crystal  symmetry  system  theory  remark  ΔEf [eV/atom]
AgCuSb  P4/nmm  -  r2SCAN  -  0.06
HfTa₂Se₆  C2/m  -  r2SCAN  doubtful: it includes the strain energy of another functional's geometry  -1.09
ordered Hf₀.₅Ti₀.₅Ga₂Al₃  I4̄2m  -  optPBE-vdW  doubtful: it includes the strain energy of another functional's geometry  -0.21
Ga2TeS  C2/m  -  r2SCAN+D3(BJ)  -  -0.58
SrCaScAgTe4  P2/m  -  r2SCAN  -  -1.38
LaBi₃  I4/mmm  -  LDA  doubtful: it includes the strain energy of another functional's geometry  -0.55
A15 Nb₃Rh  -  -  HSE06  -  -0.41
Sr₅PbTe₆  P3̄1m  -  PBEsol  -  -1.44
Hf3Ti2S10  C2/m  -  r2SCAN+D3(BJ)  -  -1.76
Cu₃Mo₂O₉  P1̄  -  r2SCAN  -  -1.52
Y2O2Cl5  Cmmm  -  rMS-RPBEl  -  -1.45
Ca₂LaYGa₄Si₄  C2/m  -  MACE-MPA-0 (machine-learned potential)  -  -0.55
ordered RbK₀.₅Na₀.₅CuAs  Pm  -  PET-OMat-S (machine-learned potential)  -  -0.31
ordered Hg₀.₅Zn₀.₅S₀.₅Se₀.₅  P222₁  -  PET-MAD-S 1.6 (machine-learned potential)  -  -0.57
AuSnAs  C2  -  optB88-vdW  -  -0.02
Rh₃Co₃Ru₂  P2/m  -  PBEsol  -  0.12
Mg₂Pd₄Sn₃  C2/m  -  PBEsol  -  -0.63
InGaNSb  Pmn2₁  -  MACE-MPA-0 (machine-learned potential)  -  0.07
BaSbAs₂  C2/m  -  MACE-MPA-0 (machine-learned potential)  -  -0.61
Ti₂Co₃Ir  Pmn2₁  -  MACE-MPA-0 (machine-learned potential)  doubtful: it relaxed to a cell whose proportions differ from the given one's by over 8%  -0.45
Zr4Ta2C5  C2/m  -  MS0  doubtful: it includes the strain energy of another functional's geometry  -0.80
PtTa2S4Se2  C2/m  sheet, 1 layer  HSE06+D3(BJ)  doubtful: it includes the strain energy of another functional's geometry  -0.83
BaCa  P4/nmm  -  PBEsol  -  0.02
Ta₃W₃Al₂  R32  -  r2SCAN  -  -0.14